Simulation summary

amorphous InGaZnO4, H atom (neighbours Zn at 1.69 Å (which has 4 O), In at 1.85 Å (5 O); nearest O at 2.54 and 2.55 Å) at interstitial H (charge -1; as H on metal; nearest metals Zn at 1.7 Å, In at 1.8 Å, Ga at 2.9 Å, Zn at 3.0 Å and In at 3.2 Å) | HSE06 on r²SCAN geometries (remark: such values missed their lab check, which had only other elements; a learned potential made the glass; usually not the lowest form at this charge; includes a lasting rearrangement of the glass) | C_Q(²H) 0.077 MHz | asymmetry parameter of the nuclear quadrupole interaction 0.14